Q: What does phonons at Γ and the response to a field (r2SCAN+rVV10) give for BiTe2 in C2/m (temperature: 600, bands: hse06, carriers: electrons, doping: 19)?
A: The relative permittivity ε_r (static, AMSET input) is 56.7 and the effective polar optical phonon energy ħω_po is 10 meV.

Q: What does phonons at Γ and the response to a field (r2SCAN+rVV10) give for Pb2PoTe in Fd-3m (temperature: 300, bands: hse06, carriers: holes, doping: 19)?
A: The relative permittivity ε_r (static, AMSET input) is 429.5 and the effective polar optical phonon energy ħω_po is 13 meV.